wurtzite GaN, Ta at the Ga position, charge +1, spin 1/2, about Cs symmetry, nucleus: Ga with 4 N at 1.94 to 1.98 Å, 3.31 Å from the atom with the most spin; r2SCAN on HSE06 geometries; ⁶⁹Ga quadrupole coupling constant 8.62 MHz; spin-up minus spin-down electron count in the atom's Voronoi cell 0.017 electrons
beta-Ga₂O₃, Li at the Ga position next to In at the Ga position, charge -1, spin 1/2, on the Ga site with 4 O at a mean 1.84 Å and the Ga site with 6 O at a mean 2.00 Å, about C1 symmetry, nucleus: Ga with 6 O at 1.92 to 2.07 Å, 1.98 Å from the atom with the most spin; DD-PBE0 on HSE06 geometries (remark: the sign means little, as η is near 1); ⁶⁹Ga quadrupole coupling constant -5.12 MHz